Simulation summary

HSE06 run on c-Si, Pt_i diffusion, path: the lowest for long-range travel, charge 0 (remark: an unconfirmed saddle; the same calculation in r2SCAN missed its lab check) finished: lowest eigenvalue of the saddle-point elastic dipole tensor relative to the orientation-averaged ground state (positive for lattice expansion) = -5.1 eV, middle principal value of the elastic dipole difference between the transition state and the orientational average of the ground state, positive for expansion = -2.4 eV, largest eigenvalue of ΔP_ij = P_ij(saddle) − ⟨P_ij(ground state)⟩ averaged over orientations (positive for lattice expansion) = -1.5 eV
r2SCAN ΔSCF on r2SCAN+rVV10 geometries run on uncovered (111) face of copper, surface Cu atom (bonded to 9 Cu, and to F of the adsorbate; level with the adsorbate-free surface's top heavy atom; one of 3 alike) beside reacted ClF (split into F (on Cu) and Cl (on Cu)), adsorbed at a surface density of 1.14 × 10¹⁴ per cm² (remark: its lab check passed, but had no case like this; other products may be lower) finished: Cu 2p3/2 core-level binding energy relative to E_F (calibrated against one experimental peak) = 932.36 eV, Cu 2p3/2 binding energy shift relative to the substrate peak = -0.44 eV, Cu 2p3/2 core-level shift excluding final-state screening, relative to the same line of the substrate = -0.53 eV, Cu 2p3/2 core-level shift from the substrate line (final-state part only) = 0.09 eV
PBEsol on r2SCAN+rVV10 geometries run on Sc in place of Zr at the 180° domain wall on (010) in polar orthorhombic (Pca21) ZrO2, with the tetragonal pattern kept and the polar layers in register, charge -1, defect at (0, 0, 0) of the non-polar parent's cell, one defect per 54 Å² of wall (remark: not checked against measurements; uncorrected for its images' field, which can attract the wall) finished: unsigned energy difference of the defect between the two domains = 0.000 eV
rev-vdW-DF2 with spin-orbit coupling run on bilayer of H-WSTe (S-W-Te from the bottom) on WSe2 in AbA BcB stacking, bottom-up stacking notation, uppercase anions, strained into a commensurate 1×1 cell (remark: not checked against measurements) finished: energy of the valence band top at the Gamma point measured from the vacuum level above = -3.819 eV, VBM weight on layer 1 from the bottom = 56 %, VBM weight on layer 2 from the bottom = 44 %, conduction band edge at a fraction 0.56 of the path from Γ to K with respect to the vacuum level above the slab = -3.337 eV, layer 1 contribution to the CBM (layers counted from the bottom) = 5 %, layer 2 contribution to the CBM (layers counted from the bottom) = 95 %
PBEsol + defect scattering theory run on hafnium silicide HfSi (Pnma, orthorhombic), missing Si atom (v_Si) (remark: not checked against measurements; only the initial slope, as a whole at.% may add far less; spin-orbit coupling would change it) finished: average residual resistivity per at.% over crystal directions, dilute limit = 91.1 μΩ cm per at.%
RPBE//rev-vdW-DF2 run on the reaction Ti(CH3CH(CH3)O)2N* → Ti(CH3CH(CH3)O)2* + N* on N/Ti-terminated TiN(100) finished: transition-state energy relative to the adsorbed reactant = 2.80 eV
HSE06-D3(BJ)//r2SCAN+rVV10 run on α-cristobalite SiO2(101) surface with 4.9 single silanols/nm², etch step (*O)3Si(OCH3) + HF(g) + H2O(g) → (*O)2SiF(OCH3) + *OH + H2O(g) (HF breaking the Si-O back bond, with H2O as the proton's relay), cell area 1.63 nm² (remark: not checked against measurements; the product is barely a minimum) finished: energy of reaction from infinitely separated reactants to surface-bound products prior to desorption = -0.13 eV
r2SCAN+rVV10 run on Mo(110), with half a layer of O in threefold hollows (2×1), surface Mo atom (bonded to H, O and 10 Mo; 1.2 Å below the adsorbate-free surface's top heavy atom) beside reacted imidazole (split into C3H3N2 (on Mo) and H (on Mo)), coverage 0.89 per nm² (remark: other products may be lower) finished: bond distance R(Mo–H) = 1.98 Å, bond distance R(Mo–O) = 2.04 Å, length of the shortest molybdenum–molybdenum bond = 2.60 Å, max. Mo-Mo bond distance = 3.22 Å
r2SCAN run on Ga2O3 in the amorphous phase, Ga atom (bonded to 5 O; 3.81 Å from the defect) at an O vacancy holding two H (charge +2; as one H on metal and a hydroxyl; the missing O was bonded to 3 Ga; nearest metals Ga at 1.8 Å, Ga at 1.9 Å, Ga at 2.4 Å, Ga at 3.1 Å and Ga at 3.5 Å) (remark: such values missed their lab check; a learned potential made the glass) finished: NQCC C_Q for Ga-71 = 15.2 MHz, quadrupole asymmetry parameter η = 0.83
LAK on r2SCAN geometries run on amorphous In-Ga-Zn oxide (In:Ga:Zn = 2:1:1), O atom (bonded to 4 In; 2.46 Å from the defect) at interstitial H (charge -1; as a hydroxyl; nearest metals Zn at 2.3 Å, In at 2.6 Å, In at 2.7 Å, In at 3.0 Å and In at 3.0 Å) (remark: such values missed their lab check; a learned potential made the glass; it may ionize in a larger cell; metals trap two of the electrons, and in HSE06 such forms are almost never as stable as charge +1; the sign means little, as η is near 1) finished: ¹⁷O NMR quadrupolar coupling parameter C_Q = 3.00 MHz
B2GP-PLYP-D3(BJ)//ωB97X-D3(BJ) run on gas-phase DEA reaction ScCl2Br + e⁻ → ScCl2⁻ + Br (remark: not checked against measurements) finished: E_th (thermochemical, 0 K) = 3.04 eV
r2SCAN ΔSCF run on InGaZnO4 in the amorphous phase, In atom (with a share of the trapped electrons; neighbours O at 2.09, 2.12 and 2.19 Å; nearest metal Zn at 2.65 Å; 1.49 Å from the defect) at an O vacancy (charge 0; the missing O was bonded to 1 In and 3 Zn; nearest metals In at 1.5 Å, Zn at 2.0 Å, Zn at 2.1 Å, Zn at 2.2 Å and Ga at 3.9 Å) (remark: not checked against measurements; a learned potential made the glass) finished: In 3d core-level binding energy shift relative to the In average in the defect-free film = -0.27 eV
r2SCAN+rVV10//rev-vdW-DF2 run on MoOCl3* → MoCl3* + O* on the Si-terminated (10-11) surface of hexagonal MoSi2 (remark: the same calculation in rev-vdW-DF2 missed its lab check; the surface itself rearranges) finished: transition-state energy relative to the adsorbed reactant = 0.62 eV, E_a,app (from the gas-phase reactant) = -2.64 eV
transition-state theory on ωB97M-V//r2SCAN+rVV10 run on a-HfO2 with a surface OH coverage of 6.7 per nm², reaction C3H9Si* + H2O → C3H10OSi + H* at a full inhibitor layer of methoxytrimethylsilane (bound by SiMe3(OMe) + H* → SiC3H9* + CH4O; 2.5 per nm²), supercell area 1.19 nm², p_gas = 10 Pa (remark: r2SCAN+rVV10 missed its lab check on layers' densities and losses; one patch of a glass that a learned potential made; with estimated vibrations) finished: log k (base 10, k in s⁻¹) for the surface reaction from the adsorbed state at 250 °C = -8.1
r2SCAN run on hafnon (HfSiO4), N substitutional on O (N_O), charge 0, Cs symmetry, atom: the defect's N, with 1 Si and 2 Hf as neighbours finished: largest wavenumber from the one-atom partial Hessian (rest of the lattice frozen) = 896 1/cm, ν̃_E (intermediate-stiffness axis, all other atoms fixed) = 489 1/cm, lowest vibrational wavenumber from the single-atom partial Hessian (all other atoms frozen) = 352 1/cm
HSE06 ΔSCF on r2SCAN+rVV10 geometries run on clean AlN(10-10), Cl atom (bonded to Hf, and to Al of the surface; one of 4 alike) of intact adsorbed HfCl4, adsorbed at a surface density of 1.08 × 10¹⁴ per cm² (remark: its lab check passed, but had no case like this) finished: Cl 2p3/2 core-level binding energy (CLBE, from the surface's pre-adsorption vacuum level, aligned to one measured peak) = 204.46 eV
r2SCAN+rVV10 run on antiparallel bilayer of boron phosphide on MoS2 in AbA Ba stacking, bottom-up stacking notation, uppercase anions, strained into a commensurate 1×1 cell (remark: not checked against measurements) finished: energy of the valence band top at K measured from the vacuum level above = -5.308 eV, VBM weight on layer 1 from the bottom = 1 %, VBM weight on layer 2 from the bottom = 99 %, energy of the conduction band bottom at K with the top-side vacuum level set to zero = -4.334 eV, layer 1 contribution to the CBM (layers counted from the bottom) = 100 %, layer 2 contribution to the CBM (layers counted from the bottom) = 0.00 %
transition-state theory on r2SCAN+rVV10 run on bare Ru(0001), reaction Ru(cymene)(chd) → C16H21Ru* + H* (by C-H scission; Ru(cymene)(chd) = (1,3-cyclohexadiene)(p-cymene)ruthenium) at a full inhibitor layer of acetylacetone (enol) (bound by Hacac → C5H7O2* + ½ H2; 2.5 per nm²), less one molecule per cell,, 1.57 nm² cell, gas at 10 Pa (remark: not checked against measurements; the top may be a constrained point on the way into the layer; with estimated vibrations) finished: Arrhenius E_a of the reaction from the adsorbed state at 250 °C = 0.53 eV, log10 of the frequency factor for reaction of the adsorbed molecule in s⁻¹ at 250 °C = 12.3, log k (base 10, k in s⁻¹) for the surface reaction from the adsorbed state at 250 °C = 7.2, log10 of the reaction probability per impingement at T = 250 °C = -2.7
r2SCAN run on O2 as a molecular interstitial in an amorphous oxide with cation composition In:Ga = 1:2, at a void-edge site hosting molecular O2 (S = 1) at q = 0, neither O coordinated to a metal (remark: a learned potential made the glass; not checked against measurements, and a related check on crystals missed; one site in one model; includes a lasting rearrangement of the glass) finished: effective two-electron correlation energy (U_eff) = 0.25 eV
LAK + Boltzmann transport with a constant mean free path run on strontium copper antimonide SrCu2Sb2 (P4/nmm, tetragonal), crystal structure from r2SCAN (remark: the same calculation in r2SCAN missed its lab check; so anisotropic that a polycrystal's value can lie far from the mean) finished: 295 K Hall concentration (unsigned, from the mean Hall coefficient) = 1.11 ×10²² cm⁻³, Hall-effect mobility at 295 K per nm of carrier mean free path = 2.91 cm2/V·s
PBEsol run on Cl on the Si sublattice at the coincidence-site interface of B20 CoSi(001) and O-terminated α-quartz SiO2(0001), 1 solute per 1.54 nm², 8:7 surface unit cell match, twist angle 0°, SiO2 strain 2.9% and 1.8% (remark: the same calculation in r2SCAN missed its lab check; an idealized interface, with no sites tried inside the SiO2; the partner has distorted; the host has moments that may be an artifact; the interface was relaxed in a higher electronic state; a lower, rearranged form isn't counted; the conductor would break within itself first; the fracture surfaces are metastable; the bare oxygen-rich face may have a lower form) finished: Rice-Wang strengthening energy per solute atom (positive = strengthening, negative = embrittling), solute remaining on the CoSi surface = -1.72 eV
r2SCAN+rVV10 run on adsorbed CO2 on 4H-SiC(0001):OH with every surface Si site bearing one OH, molecular adsorption, coverage 1.02 nm⁻² (remark: an idealized termination) finished: shortest O-H···O hydrogen bond length, from surface H to acceptor O = 2.21 Å, largest Δr(C–O) upon adsorption = 0.002 Å
ωB97M-V without VV10//ωB97X-D3(BJ) run on gaseous Zn(SiH3), name: (silyl)zinc finished: permanent dipole moment = 0.66 D
rev-vdW-DF2//r2SCAN+rVV10 run on NH2 on the diamond (100) (2×1) reconstructed surface with each dimer atom capped by one H, molecular adsorption, coverage 0.99 nm⁻² (remark: not checked against measurements) finished: adsorbate binding energy E_b (more negative = stronger binding) = -0.19 eV
r2SCAN + Boltzmann transport with electron-phonon scattering run on ScGe2 (Cmcm), axes c < a < b (remark: this method missed its lab check) finished: phonon-limited electrical resistivity along a at 295 K = 19.2 μΩ cm, ρ_ph along the b axis at 295 K = 31.7 μΩ cm, ρ_c(295 K), phonon-limited = 13.4 μΩ cm, resistivity due to phonon scattering at T = 295 K (1/σ_avg, with σ averaged over directions) = 18.9 μΩ cm, phonon-limited electron mean free path at 295 K, calculated as ρλ divided by the phonon-limited resistivity = 6.65 nm
HSE06 run on baddeleyite (ZrO2), W substitutional on Zr (W_Zr), lowest-energy structure taken separately for each charge (remark: the supercell may bias an open shell's anisotropy; not checked against measurements) finished: lowest diagonal component of the elastic dipole tensor in its principal axes, for charge state +1 and a Fermi level at the valence band edge (positive if it swells the crystal) = -10.4 eV, median eigenvalue of P_ij for q = +1 and E_F = E_v (positive = lattice expansion) = -5.8 eV, largest principal value of the elastic dipole tensor in charge state +1 with the Fermi level at the VBM (positive for lattice expansion) = -2.9 eV
r2SCAN-D4//ωB97X-D3(BJ) run on gas-phase electron-impact dissociative ionization MoH2Cl2 + e⁻ → MoH2Cl⁺ (rearranged) + Cl + 2e⁻ (remark: not checked against measurements) finished: E_th (thermochemical, 0 K) = 12.31 eV
ωB97M-V//ωB97X-D3(BJ) (ωB97X-V for some structures) run on the gas-phase reaction Ru(C2H5)Cp(CO)2 + Si(NH2)4 → Ru(NHSi(NH2)3)(C2H5)(CO)2 + CpH, second reactant: a molecular model of an amino group; surface modeled: silicon nitride (remark: not checked against measurements; the new group bends back onto the metal, which a surface may not allow) finished: enthalpy change from reactants to products at 298 K = 116.5 kJ/mol, ΔG_rxn (100 °C, 1 bar) = 113.4 kJ/mol, ΔG_rxn (200 °C, 1 bar) = 113.5 kJ/mol, ΔG_rxn (300 °C, 1 bar) = 113.8 kJ/mol, ΔG_rxn (400 °C, 1 bar) = 114.3 kJ/mol
r2SCAN+rVV10 run on freestanding 1T-ZrS2 monolayer with one S adatom (remark: such values missed their lab check) finished: (0/+2) transition level above the valence band = 0.00 eV, (0/+2) transition level below the conduction band = 1.54 eV, (+2/0) transition level referenced to vacuum = -6.80 eV, (-2/0) transition level above the valence band = 1.61 eV, (-2/0) transition level below the conduction band = -0.08 eV, (0/-2) transition level referenced to vacuum = -5.19 eV
r2SCAN+rVV10 run on hydrogenated amorphous silicon carbonitride (SiCN:H) with 21% H (modelled as Si46N32C26H28), reaction Si-H + HF → Si-F + H2 of one molecule with one Si-H bond, at one 1.47 Å bond picked for a low transition state, with the attacked Si bonded to 1 H, 2 N and 1 C, and the leaving H to 1 Si (remark: this method missed its lab check on reaction energies; the glass is a bond-switching model; this glass's gap and easiest reactions may be those of defects) finished: reaction free energy ΔG (T = 25 °C, p = 1 bar for each gas, byproduct desorbed into the gas) = -1.35 eV, reaction free energy ΔG (T = 400 °C, p = 1 bar for each gas, byproduct desorbed into the gas) = -1.26 eV, reaction free energy ΔG (T = 900 °C, p = 1 bar for each gas, byproduct desorbed into the gas) = -1.18 eV
B3LYP-D4/C-PCM run on GeF3-SnH3 in water, initial state, bond at the dash not yet attacked finished: Ge-Sn bond distance (bond to the leaving group) = 2.672 Å
PBEsol + Boltzmann transport with a constant mean free path run on rhodium antimonide Rh2Sb (Pnma, orthorhombic), structure optimized with r2SCAN, axes chosen so that c > a > b (remark: the same calculation in r2SCAN missed its lab check) finished: 295 K Hall concentration (unsigned, from the mean Hall coefficient) = 1.40 ×10²² cm⁻³, Hall-effect mobility at 295 K per nm of carrier mean free path = 2.04 cm2/V·s